crystal & symmetry & theory & mean electron effective mass [m_e] \\
\hline
Fe2MoO4 & C2/m & r²SCAN+U & 7.50 \\
Li$_2$MgGeS$_4$ & Pmn2$_1$, #31 & r²SCAN & 0.84 \\